Computed values

Compound, Symmetry, System, Method, Remark, Result
α-cristobalite SiO2(101) with 4.9 single silanols per nm², -, "band of the bend of OH bonded to Hf (mixed with the torsion of OH bonded to Si; one mode per cell) at the reacting site before the step O-HfCl2(OH)* + H2O → O-HfCl(OH)2* + HCl (earlier: HfCl4 binds at O-H and loses Cl as HCl, then H2O replaces the grafted group's Cl with OH, releasing HCl), 1.6 nm² cell", DFT (PBEsol), such values missed their lab check in r2SCAN+rVV10, harmonic frequency ω 633 1/cm
monoclinic hafnia, "P2₁/c, #14", "silicon–titanium complex (Si_Hf–Ti_Hf), charge +1, spin 1/2, about C1 symmetry, nucleus: Ti with 6 O at 1.81 to 2.28 Å, part of the defect, 3.16 Å from the atom with the most spin", hybrid DFT (HSE06), "not checked against measurements; a lower, rearranged state exists", quadrupole coupling constant eQV_zz/h for titanium-47 32.9 MHz; quadrupolar asymmetry parameter ηQ 0.31